Computed values

ZnIn2TiO6 in R3 by r2SCAN → elastic stiffness constant C15 4.7 GPa
Cr4Se3S3 in R3 by r2SCAN and PBEsol+U → elastic stiffness constant C11 136 GPa, elastic stiffness constant C12 35.4 GPa, elastic stiffness constant C13 38.7 GPa, elastic stiffness constant C33 107 GPa, elastic stiffness constant C44 54.5 GPa, elastic stiffness constant C14 -2.3 GPa
Cu2MnSiSe4 in Pmn21 by r2SCAN and HSE06 → elastic stiffness constant C44 21.5 GPa, elastic stiffness constant C55 21.5 GPa, elastic stiffness constant C66 22.6 GPa
NaBaBi in P-62m by r2SCAN+rVV10 and r2SCAN → elastic stiffness constant C11 45.4 GPa, elastic stiffness constant C12 13.4 GPa, elastic stiffness constant C13 17.4 GPa, elastic stiffness constant C33 57.0 GPa, elastic stiffness constant C44 23.8 GPa
Cu2CdSiSe2S2 in Fmm2 by r2SCAN → elastic stiffness constant C44 36.4 GPa, elastic stiffness constant C55 38.6 GPa, elastic stiffness constant C66 17.5 GPa
MgAgP in F-43m by r2SCAN → elastic stiffness constant C11 116 GPa, elastic stiffness constant C12 54.8 GPa, elastic stiffness constant C44 37.3 GPa
RuAsP in Pmn21 by r2SCAN → elastic stiffness constant C44 161 GPa, elastic stiffness constant C55 169 GPa, elastic stiffness constant C66 88.8 GPa
Nb2O2(Se2O5)(SeO3)2 in Pc by r2SCAN → elastic stiffness constant C44 23.4 GPa, elastic stiffness constant C55 26.3 GPa, elastic stiffness constant C66 13.6 GPa, elastic stiffness constant C15 14.8 GPa, elastic stiffness constant C25 -6.1 GPa, elastic stiffness constant C35 -22.0 GPa
ScTaSi2O8 in I-4m2 by r2SCAN → elastic stiffness constant C11 441 GPa, elastic stiffness constant C12 78.7 GPa, elastic stiffness constant C13 158 GPa, elastic stiffness constant C33 511 GPa, elastic stiffness constant C44 116 GPa, elastic stiffness constant C66 60.3 GPa
ordered In0.75Al0.25Sb in I-42m by r2SCAN+rVV10 and r2SCAN → elastic stiffness constant C11 71.0 GPa, elastic stiffness constant C12 38.0 GPa, elastic stiffness constant C13 38.1 GPa, elastic stiffness constant C33 70.8 GPa, elastic stiffness constant C44 32.3 GPa, elastic stiffness constant C66 32.3 GPa
TiMnCoGe in F-43m by r2SCAN → elastic stiffness constant C11 395 GPa, elastic stiffness constant C12 135 GPa, elastic stiffness constant C44 136 GPa
C-type FeP3O9 by r2SCAN+U and HSE06 → elastic stiffness constant C11 136 GPa, elastic stiffness constant C12 35.3 GPa, elastic stiffness constant C13 18.3 GPa, elastic stiffness constant C22 118 GPa, elastic stiffness constant C23 31.0 GPa, elastic stiffness constant C33 98.3 GPa
ordered MgTe0.75S0.25 in Pmn21 by r2SCAN+rVV10 and r2SCAN → elastic stiffness constant C44 12.6 GPa, elastic stiffness constant C55 12.8 GPa, elastic stiffness constant C66 13.5 GPa
MgGaF5 in C2221 by r2SCAN → elastic stiffness constant C11 126 GPa, elastic stiffness constant C12 52.8 GPa, elastic stiffness constant C13 66.1 GPa, elastic stiffness constant C22 155 GPa, elastic stiffness constant C23 70.4 GPa, elastic stiffness constant C33 150 GPa
Ca2ZnSb2 in Cmc21 by r2SCAN+rVV10 and r2SCAN → elastic stiffness constant C44 19.0 GPa, elastic stiffness constant C55 34.6 GPa, elastic stiffness constant C66 40.8 GPa
Al2SnO4 in Ama2 by r2SCAN → elastic stiffness constant C11 138 GPa, elastic stiffness constant C12 43.1 GPa, elastic stiffness constant C13 38.3 GPa, elastic stiffness constant C22 112 GPa, elastic stiffness constant C23 18.4 GPa, elastic stiffness constant C33 143 GPa
MgHg2CdTe4 in I-42m by r2SCAN+rVV10 and r2SCAN → elastic stiffness constant C11 52.2 GPa, elastic stiffness constant C12 37.2 GPa, elastic stiffness constant C13 36.7 GPa, elastic stiffness constant C33 51.2 GPa, elastic stiffness constant C44 18.9 GPa, elastic stiffness constant C66 19.2 GPa
Sb2O2(SO4) in P21212 by r2SCAN+rVV10 and r2SCAN → elastic stiffness constant C44 9.3 GPa, elastic stiffness constant C55 16.1 GPa, elastic stiffness constant C66 31.4 GPa
Nb12WO33 in C2 by r2SCAN → elastic stiffness constant C11 295 GPa, elastic stiffness constant C12 128 GPa, elastic stiffness constant C13 81.0 GPa, elastic stiffness constant C22 295 GPa, elastic stiffness constant C23 111 GPa, elastic stiffness constant C33 305 GPa
AgZnInSe3 in Cm by r2SCAN+rVV10 and r2SCAN → elastic stiffness constant C46 -5.5 GPa
ZnMo2O7 in P21 by r2SCAN → elastic stiffness constant C46 -0.8 GPa
MgP3O9 in Cc by r2SCAN and HSE06 → elastic stiffness constant C44 40.5 GPa, elastic stiffness constant C55 31.5 GPa, elastic stiffness constant C66 43.6 GPa, elastic stiffness constant C15 -14.3 GPa, elastic stiffness constant C25 -1.8 GPa, elastic stiffness constant C35 -11.8 GPa
MgIn2SnO6 in R3 by r2SCAN → elastic stiffness constant C15 -2.8 GPa
ScTi2O5 in Cc by r2SCAN+U and HSE06 → elastic stiffness constant C11 281 GPa, elastic stiffness constant C12 127 GPa, elastic stiffness constant C13 142 GPa, elastic stiffness constant C22 338 GPa, elastic stiffness constant C23 117 GPa, elastic stiffness constant C33 297 GPa
CaZn2TeO6 in R3 by r2SCAN → elastic stiffness constant C15 19.3 GPa
ordered Hg0.5Zn0.5S in Pna21 by r2SCAN → elastic stiffness constant C44 20.2 GPa, elastic stiffness constant C55 19.5 GPa, elastic stiffness constant C66 22.8 GPa
AgAlP2S6 in C2 by r2SCAN+rVV10 and r2SCAN → elastic stiffness constant C44 7.2 GPa, elastic stiffness constant C55 8.4 GPa, elastic stiffness constant C66 39.3 GPa, elastic stiffness constant C15 0.5 GPa, elastic stiffness constant C25 -1.1 GPa, elastic stiffness constant C35 -0.3 GPa
Sr2MgZrS5 in Cmc21 by r2SCAN → elastic stiffness constant C44 27.5 GPa, elastic stiffness constant C55 23.2 GPa, elastic stiffness constant C66 32.3 GPa
Gd3NbO7 in C2221 by PBEsol → elastic stiffness constant C11 168 GPa, elastic stiffness constant C12 79.3 GPa, elastic stiffness constant C13 102 GPa, elastic stiffness constant C22 270 GPa, elastic stiffness constant C23 113 GPa, elastic stiffness constant C33 291 GPa
Ba2CaBi2 in Cmc21 by r2SCAN+rVV10 and r2SCAN → elastic stiffness constant C44 12.1 GPa, elastic stiffness constant C55 19.8 GPa, elastic stiffness constant C66 21.2 GPa
Sr3Co2O5Cl2 in Imm2 by r2SCAN+U and HSE06 → elastic stiffness constant C44 38.4 GPa, elastic stiffness constant C55 77.1 GPa, elastic stiffness constant C66 43.0 GPa
C2H8Cl2MnN4O2 in Iba2 by r2SCAN+rVV10 and HSE06 → elastic stiffness constant C44 6.5 GPa, elastic stiffness constant C55 4.5 GPa, elastic stiffness constant C66 18.6 GPa